In3GaN4 (space group I-42m) | PBEsol on HSE06 bands + spin-orbit coupling | electron mobility at 300 K (mean over directions) 3310 cm²/(V s) | electron mobility at 300 K (in the basal plane) 3384 cm²/(V s) | electron mobility at 300 K (in the strained plane, on average) 3384 cm²/(V s) | hole mobility at 300 K (mean over directions) 62.78 cm²/(V s) | hole mobility at 300 K (in the basal plane) 62.00 cm²/(V s) | hole mobility at 300 K (in the strained plane, on average) 62.00 cm²/(V s)
GaAlSb2 (space group R3m), at 4 GPa | PBEsol on HSE06 bands + spin-orbit coupling | electron mobility at 300 K (mean over directions) 2028 cm²/(V s) | electron mobility at 300 K (in the basal plane) 2249 cm²/(V s) | electron mobility at 300 K (along c) 1586 cm²/(V s) [experimental value: Al0.5Ga0.5Sb (alloy, F-43m): electron mobility 119 cm²/(V s) (film, 4.1e+17 carriers per cm³, 300 K, Hall mobility, n-type, Te-doped, in the dark)]
YSc2InN4 (space group Pmm2, No. 25), (010) in-plane biaxial strain of -2% | PBEsol on HSE06 bands + spin-orbit coupling | electron mobility at 300 K (mean over directions) 305.2 cm²/(V s) | electron mobility at 300 K (in the strained plane, on average) 380.8 cm²/(V s) | electron mobility at 300 K (normal to the strained plane) 154.1 cm²/(V s) | hole mobility at 300 K (mean over directions) 150.4 cm²/(V s) | hole mobility at 300 K (in the strained plane, on average) 204.1 cm²/(V s) | hole mobility at 300 K (normal to the strained plane) 42.93 cm²/(V s)
WSTe (space group P-3m1, No. 164), (0001) in-plane biaxial strain of +1.6% | PBEsol on HSE06 bands + spin-orbit coupling | electron mobility at 300 K (mean over directions) 68.58 cm²/(V s) | electron mobility at 300 K (in the strained plane, on average) 98.18 cm²/(V s) | electron mobility at 300 K (normal to the strained plane) 9.374 cm²/(V s) | hole mobility at 300 K (mean over directions) 178.8 cm²/(V s) | hole mobility at 300 K (in the strained plane, on average) 266.4 cm²/(V s) | hole mobility at 300 K (normal to the strained plane) 3.764 cm²/(V s)
Al2PBi (space group I-42d, No. 122), -1.5% axial strain in the [001] direction | PBEsol on HSE06 bands + spin-orbit coupling (remark: doubtful) | electron mobility at 300 K (mean over directions) 550.2 cm²/(V s) | electron mobility at 300 K (along the stress) 182.9 cm²/(V s) | electron mobility at 300 K (across the stress, on average) 733.8 cm²/(V s) | hole mobility at 300 K (mean over directions) 457.6 cm²/(V s) | hole mobility at 300 K (across the stress, on average) 309.8 cm²/(V s)
ScInAl2N4 (space group P-4m2, No. 115), at 2.5 GPa | PBEsol on HSE06 bands + spin-orbit coupling | electron mobility at 300 K (mean over directions) 692.2 cm²/(V s) | electron mobility at 300 K (in the basal plane) 675.9 cm²/(V s) | electron mobility at 300 K (along c) 724.7 cm²/(V s) | hole mobility at 300 K (mean over directions) 33.01 cm²/(V s) | hole mobility at 300 K (in the basal plane) 38.19 cm²/(V s) | hole mobility at 300 K (along c) 22.64 cm²/(V s)
Mg2CdP2 (space group P3m1, No. 156) | PBEsol on HSE06 bands + spin-orbit coupling | electron mobility at 300 K (mean over directions) 216.7 cm²/(V s) | electron mobility at 300 K (in the basal plane) 213.3 cm²/(V s) | electron mobility at 300 K (along c) 223.4 cm²/(V s) | hole mobility at 300 K (mean over directions) 95.33 cm²/(V s) | hole mobility at 300 K (in the basal plane) 39.57 cm²/(V s) | hole mobility at 300 K (along c) 206.9 cm²/(V s)
MgZrIrIn (space group F-43m, No. 216), (001) in-plane biaxial strain of -1.5% | PBEsol on HSE06 bands + spin-orbit coupling | electron mobility at 300 K (mean over directions) 40.73 cm²/(V s) | electron mobility at 300 K (in the strained plane, on average) 43.41 cm²/(V s) | electron mobility at 300 K (normal to the strained plane) 35.35 cm²/(V s) | hole mobility at 300 K (mean over directions) 99.42 cm²/(V s) | hole mobility at 300 K (in the strained plane, on average) 105.2 cm²/(V s) | hole mobility at 300 K (normal to the strained plane) 87.95 cm²/(V s)
Ga2AlN3 (space group Imm2, No. 44), (001) in-plane biaxial strain of +2% | PBEsol on HSE06 bands + spin-orbit coupling | electron mobility at 300 K (mean over directions) 1271 cm²/(V s) | electron mobility at 300 K (in the strained plane, on average) 1277 cm²/(V s) | electron mobility at 300 K (normal to the strained plane) 1259 cm²/(V s) | hole mobility at 300 K (mean over directions) 78.23 cm²/(V s) | hole mobility at 300 K (in the strained plane, on average) 70.08 cm²/(V s) | hole mobility at 300 K (normal to the strained plane) 94.51 cm²/(V s)
MgZnO2 (space group P-6m2, No. 187) | PBEsol on HSE06 bands + spin-orbit coupling | electron mobility at 300 K (mean over directions) 226.0 cm²/(V s) | electron mobility at 300 K (in the basal plane) 237.3 cm²/(V s) | electron mobility at 300 K (along c) 203.3 cm²/(V s)
wurtzite zinc selenide (space group P63mc, No. 186) | PBEsol on HSE06 bands + spin-orbit coupling | electron mobility at 300 K (mean over directions) 737.3 cm²/(V s) | electron mobility at 300 K (in the basal plane) 713.8 cm²/(V s) | electron mobility at 300 K (along c) 784.4 cm²/(V s) | electron mobility at 300 K (along the stress) 713.8 cm²/(V s) | electron mobility at 300 K (across the stress, on average) 749.1 cm²/(V s) | hole mobility at 300 K (mean over directions) 62.92 cm²/(V s) [experimental value: ZnSe (F-43m): electron mobility 540 cm²/(V s) (300 K, drift mobility, purest material), hole mobility 28 cm²/(V s) (298 K); ZnSe (phase not stated): electron mobility 530 cm²/(V s) (300 K, zincblende and wurtzite not distinguished)]
NaAgTe (space group F-43m) | PBEsol on HSE06 bands + spin-orbit coupling | electron mobility at 300 K (mean over directions) 391.9 cm²/(V s) | hole mobility at 300 K (mean over directions) 42.11 cm²/(V s)